Simulation summary

We ran r²SCAN on r²SCAN+rVV10 geometries on a free-standing (101) film of 6 cation layers cut from rutile (P42/mnm) TiO2 (2×1 cell, with 7 H2O taken up on each face per 50 Å² cell) (remark: not checked against measurements; these methods wrongly put other TiO2 phases below rutile) and found that its energy relative to the bulk rutile (P42/mnm) phase and free H2O at 0 K is -233.9 meV per cation.